Calculated properties

Calculations on F on N's site next to a vacancy of Ga in wurtzite GaN [P63mc] (charge +1, spin 1, about Cs symmetry, nucleus: Ga with 4 N at 1.93 to 1.94 Å, 1.93 Å from the atom with the most spin, mean of 2 alike) with HSE06 (remark: the ground state is unsure; the isotropic part lacks core polarization) yield a smallest-magnitude principal value of the ⁶⁹Ga hyperfine tensor of -44.7 MHz, a gallium-69 hyperfine parameter along the principal axis of second-strongest coupling of -50.1 MHz and a ⁶⁹Ga principal hyperfine coupling constant (largest in magnitude) of -51.6 MHz.